Crystal	Space group	System	Method	Calculated widest gap near the Fermi level [eV]	Calculated gap between filled and empty levels [eV]	Net spin moment of the cell [μB]	Largest spin moment on one atom [μB]
Al4GaAs2Sb3	P1	neutral Sb vacancy defect (VSb) (next to 4 Al), supercell of 40 atoms	B3LYP	0.863	0.863	1	0.145